Computed values

C3H6N8 (space group P-1), under biaxial strain of -1% in the (001) plane / r²SCAN+D3(BJ) / calculated electronic band gap 4.3 eV
In3B5N5P3 (space group P3m1) / optB88-vdW / density of states N(E) averaged over approximately EF ± 0.4 eV 0.318 states/eV per atom
AuSbSe (space group C2/m) / BEEF-vdW / volume 28 A^3/atom
InGaAl5Sb7 (space group R3m) / r²SCAN / volume 30 A^3/atom
CoCuAgAl3 (space group I4/mmm) / PBEsol+SOC / density of states N(E) averaged over approximately EF ± 0.4 eV 0.383 states/eV per atom
Cr3In (space group Pm-3n) / PBEsol (remark: doubtful: the cell is unstable against strain in DFT) / K0 209 GPa
Mo5Ni2 (space group C2/m) / r²SCAN / heat of formation 0.2 eV per atom
In4GaSb2As3 (space group Cm), under biaxial strain of -0.5% in the (100) plane / r²SCAN / volume 30 A^3/atom